Calculated properties

Within LAK, Ti$_3$Ta$_2$NbW$_3$Al$_3$ in Imm2, orthorhombic (remark: doubtful: it includes the strain energy of another functional's geometry) is found to have an energy relative to the composition-weighted average of TiNbWAl and TiTaWAl in their F-43m forms of -0.215 meV/atom.